r2SCAN run on HfIrGa5 [P4/mmm] finished: density of states within about 0.4 eV of the Fermi energy = 0.339 states/eV per atom
r2SCAN+rVV10 run on Pd6Ge2Sb [P31m] finished: density of states within about 0.4 eV of the Fermi energy = 0.218 states/eV per atom
r2SCAN run on SrCa3Zn [Cm], neutral Zn_Sr (12-fold site), calculated in a cell of 30 atoms finished: density of states within about 0.4 eV of the Fermi energy = 0.990 states/eV per atom
r2SCAN run on Fe2Ni5 [R-3m], Au_Ni (next to 12 Ni), with 20% gold finished: density of states within about 0.4 eV of the Fermi energy = 0.943 states/eV per atom, DOS spin polarization near EF = -70.18 %, total magnetization of the cell = 8.774 μ_B, highest spin moment of any atom = 3.057 μ_B
HSE06 run on Y3Pt12Sn [P4/mmm] finished: density of states within about 0.4 eV of the Fermi energy = 0.482 states/eV per atom
PBEsol run on BaZnGa [P63/mmc], Sr substituting for Ba, 1 in 8 finished: density of states within about 0.4 eV of the Fermi energy = 0.846 states/eV per atom
r2SCAN+SOC run on CaPd2Sn [P63/mmc] finished: density of states within about 0.4 eV of the Fermi energy = 0.480 states/eV per atom
LDA run on Sn4GeSi7 [P1], Al_Sn (site 2 of 4), 1 out of 12 finished: density of states within about 0.4 eV of the Fermi energy = 0.073 states/eV per atom
PBEsol run on Sr2Pd3AuGa4 [P-4m2] finished: density of states within about 0.4 eV of the Fermi energy = 0.509 states/eV per atom
HSE06 run on Co2AgAl3 [P4/mmm], neutral V_Al (8-fold site), calculated in a cell of 24 atoms finished: density of states within about 0.4 eV of the Fermi energy = 0.174 states/eV per atom
rev-vdW-DF2 run on Ni6AuAg3Sn2 [P3m1] (remark: doubtful) finished: density of states within about 0.4 eV of the Fermi energy = 0.879 states/eV per atom
HISS run on Zr3Ta5C8 [C2/m] finished: density of states within about 0.4 eV of the Fermi energy = 0.208 states/eV per atom
r2SCAN-L run on Zr6AlGaN2 [Amm2] finished: density of states within about 0.4 eV of the Fermi energy = 0.589 states/eV per atom
HSE06 run on NbV3O8 [Pm], neutral v_O (site 8 of 8), calculated in a cell of 24 atoms finished: density of states within about 0.4 eV of the Fermi energy = 0.029 states/eV per atom, DOS spin polarization near EF = 98.94 %, total magnetization of the cell = 8 μ_B, highest spin moment of any atom = 1.470 μ_B
r2SCAN run on hexagonal PtSn, Mn_Pt, with 12.5% manganese finished: density of states within about 0.4 eV of the Fermi energy = 0.396 states/eV per atom, DOS spin polarization near EF = -6.61 %, total magnetization of the cell = 3.56 μ_B, highest spin moment of any atom = 3.819 μ_B
LDA run on Ir2Si [Pnma], Cu_Si, with 25% copper finished: density of states within about 0.4 eV of the Fermi energy = 0.632 states/eV per atom
HSE06 run on HfVGa [I4/mmm] finished: density of states within about 0.4 eV of the Fermi energy = 0.639 states/eV per atom
r2SCAN run on Hf2NbVN4 [Cm] finished: density of states within about 0.4 eV of the Fermi energy = 0.249 states/eV per atom
AM05 run on YIn7P8 [P4/mmm], long dopant–dopant distance finished: density of states within about 0.4 eV of the Fermi energy = 0.478 states/eV per atom
AM05 run on Ti3CoSi2 [Pnnm] finished: density of states within about 0.4 eV of the Fermi energy = 0.789 states/eV per atom
r2SCAN run on Mg12AuIn3 [P4/mmm] finished: density of states within about 0.4 eV of the Fermi energy = 0.401 states/eV per atom
SOGGA run on Fe2CoNi5 [Pbam], neutral V_Ni (site 2 of 3), calculated in a cell of 32 atoms finished: density of states within about 0.4 eV of the Fermi energy = 0.859 states/eV per atom, DOS spin polarization near EF = -53.82 %, total magnetization of the cell = 40.86 μ_B, highest spin moment of any atom = 2.873 μ_B
vdW-DF3-opt1 run on Ir6Rh6Ti3Al [Fmm2] finished: density of states within about 0.4 eV of the Fermi energy = 0.834 states/eV per atom
HSEsol run on Nb3WMo8 [Immm] finished: density of states within about 0.4 eV of the Fermi energy = 0.401 states/eV per atom
r2SCAN run on Ti2MoAl [P4/mmm], neutral V_Mo, calculated in a cell of 32 atoms finished: density of states within about 0.4 eV of the Fermi energy = 0.728 states/eV per atom
r2SCAN run on Zr6AlC4 [P21/m], neutral V_Al, calculated in a cell of 44 atoms finished: density of states within about 0.4 eV of the Fermi energy = 0.394 states/eV per atom
optB88-vdW run on Mg5GaSn [P4/mmm] (remark: doubtful) finished: density of states within about 0.4 eV of the Fermi energy = 0.281 states/eV per atom
v2-sregTM run on Ni3Cu3Sn2 [Pmmm], neutral V_Ni (next to 6 Cu, 2 Ni and 4 Sn), calculated in a cell of 32 atoms finished: density of states within about 0.4 eV of the Fermi energy = 0.502 states/eV per atom
PBEsol run on CrMn2AuN [P2] finished: density of states within about 0.4 eV of the Fermi energy = 0.834 states/eV per atom, highest spin moment of any atom = 2.661 μ_B
r2SCAN run on Hf2Zr10AlGaSb4 [Imm2] finished: density of states within about 0.4 eV of the Fermi energy = 0.411 states/eV per atom, mixing enthalpy with respect to Amm2 HfZr5GaSb2 and Amm2 HfZr5AlSb2 = -0.224 meV per atom
HISS run on YAl4Sn [F-43m], neutral Y-on-Sn antisite, 48-atom cell finished: density of states within about 0.4 eV of the Fermi energy = 0.432 states/eV per atom
vdW-DF3-opt1 run on pyrochlore Y2Ir2O7 finished: density of states within about 0.4 eV of the Fermi energy = 0.428 states/eV per atom